First-principles data

r²SCAN+rVV10 predicts that a single nickel atom on the (110) face of tantalum has a distance to the nearest Ta atom (at the easiest hop's saddle) of 2.37 Å, a height above the clean surface's outermost atom (at the easiest hop's saddle) of 1.80 Å, a Bader charge (at the easiest hop's saddle) of -0.62 e and a magnitude of its Hirshfeld spin moment (at the easiest hop's saddle) of 0.00 μB.